Calculated properties

YbMg2Sb2 (P-3m1), (10-11) facet, terminated by Mg over Sb | r²SCAN+rVV10 | outer atoms move out from slab middle (Mg): -0.30 Å
Ca2Ta2O6F (Fd-3m), (110) facet, terminated by a half-occupied layer of O over a half-occupied layer of CaTa, a half-occupied layer of O and CaTaO2F | r2SCAN | outer atoms move out from slab middle (O): -0.13 Å
InPS4 (I-4), (001) surface, ending in half a plane of In over 2 S | r2SCAN | outer atoms move out from slab middle (In): -1.85 Å
NdNiB5O10 (P21/c), (10-2) surface, ending in O over Nd | r²SCAN+U | outer atoms move out from slab middle (O): -0.16 Å
Sr3Fe2O5 (Immm), (001) surface, ending in O over Sr | r²SCAN+U | outer atoms move out from slab middle (O): -0.03 Å
beta-MoNi4, (110) facet, terminated by Ni over Ni and Mo | r2SCAN | outer atoms move out from slab middle (Ni): -0.12 Å
In2CrTiF8 (P-1), (-111) facet, terminated by F over F and F | r²SCAN+U+rVV10 | outer atoms move out from slab middle (F): -0.10 Å
Mg2PtSi (P63/mmc), (10-11) surface, ending in Mg over MgSi | r2SCAN | outer atoms move out from slab middle (Mg): 0.00 Å
TaS5 (P21/m), (012) facet, terminated by a half-occupied layer of S over S, Ta, S, S, S, a half-occupied layer of S and S | r²SCAN+rVV10 | outer atoms move out from slab middle (S): 0.27 Å
rubidium hexachlorostannate (Fm-3m), (331) facet, terminated by 2 Cl (out of RbCl3) over RbCl (out of RbCl3) and Sn | r²SCAN+rVV10 | outer atoms move out from slab middle (Cl): -0.04 Å
Sr5As3H (P63/mcm), (0001) surface, ending in half a plane of Sr2H over Sr3As3 | r²SCAN+rVV10 | outer atoms move out from slab middle (Sr): -0.11 Å | outer atoms move out from slab middle (H): -0.89 Å
BaW2O6 (C2/m), (001) surface, ending in half a plane of Ba over 3 O | r²SCAN+U | outer atoms move out from slab middle (Ba): -0.45 Å
Rh2MoO6 (P42/mnm), (001) facet, terminated by a half-occupied layer of MoO2 over 2 O | r2SCAN | outer atoms move out from slab middle (Mo): -0.33 Å
Ag2MgSiS4 (I-4), (110) facet, terminated by a half-occupied layer of AgMg over S | r2SCAN | outer atoms move out from slab middle (Mg): -1.39 Å | outer atoms move out from slab middle (Ag): -0.85 Å
Y2Al3Si2 (C2/m), (001) facet, terminated by a half-occupied layer of Al over Al and Y | r2SCAN | outer atoms move out from slab middle (Al): -0.06 Å
MgCdO2 (R-3m), (10-14) facet, terminated by O over MgCd | r2SCAN | outer atoms move out from slab middle (O): -0.02 Å
Ba2Cd(HPO4)2(H2PO4)2 (P21/c), (100) facet, terminated by HO (out of HO2) over H, a half-occupied layer of O, a half-occupied layer of O, P, O (out of HO2) and H | r2SCAN | outer atoms move out from slab middle (H): 0.29 Å | outer atoms move out from slab middle (O): -0.13 Å
ScPtAl (Pnma), (001) surface, ending in Sc over Pt | r2SCAN | outer atoms move out from slab middle (Sc): -0.19 Å
Pr2USe5 (Pnma), (110) facet, terminated by Se over Se, Se, Se and 2 Pr | r²SCAN+rVV10 | outer atoms move out from slab middle (Se): -0.11 Å
BeAs2 (C2/c), (110) facet, terminated by 2 As over BeAs | r2SCAN | outer atoms move out from slab middle (As): 0.17 Å
Ca3Ni7B2 (R-3m), (10-11) surface, ending in half a plane of Ca over Ni, Ca and B | r2SCAN | outer atoms move out from slab middle (Ca): -0.04 Å
La3VO5(OH)3 (P21/m), (001) facet, terminated by 2 O over OH3 | r²SCAN+U | outer atoms move out from slab middle (O): 0.28 Å
Y6MgIn5 (Cmmm), (100) surface, ending in Y6MgIn5 over Y6MgIn5 | r2SCAN | outer atoms move out from slab middle (Y): 0.08 Å | outer atoms move out from slab middle (Mg): 0.20 Å
Ca3Au4 (R-3), (10-11) facet, terminated by a half-occupied layer of Au over Ca, Au and Au | r2SCAN | outer atoms move out from slab middle (Au): 0.51 Å
rock-salt tin antimonide, (111) facet, terminated by a half-occupied layer of Sn over Sb | r²SCAN+rVV10 | outer atoms move out from slab middle (Sn): -0.09 Å
Ti6Sn2O (P-3m1), (10-10) surface, ending in TiSn over 2 Ti | r2SCAN | outer atoms move out from slab middle (Ti): -0.03 Å | outer atoms move out from slab middle (Sn): 0.07 Å
CsSb2F7 (C2/c), (100) facet, terminated by a half-occupied layer of F over SbF | r2SCAN | outer atoms move out from slab middle (F): -0.33 Å
C11b molybdenum digermanide, (101) facet, terminated by Ge over Mo | r2SCAN | outer atoms move out from slab middle (Ge): -0.08 Å
UAu2Al (Pnma), (010) facet, terminated by a half-occupied layer of UAl over Au | r2SCAN | outer atoms move out from slab middle (U): -0.35 Å | outer atoms move out from slab middle (Al): -0.41 Å
RbBiSiS4 (P21/c), (10-2) facet, terminated by Bi over 2 S | r²SCAN+rVV10 | outer atoms move out from slab middle (Bi): -0.33 Å
Bi6Cr2O15 (Ccc2), (100) facet, terminated by a half-occupied layer of O over O | r2SCAN | outer atoms move out from slab middle (O): -2.12 Å
K2PdSe2 (Immm), (001) surface, ending in K over PdSe2 | r²SCAN+rVV10 | outer atoms move out from slab middle (K): -0.27 Å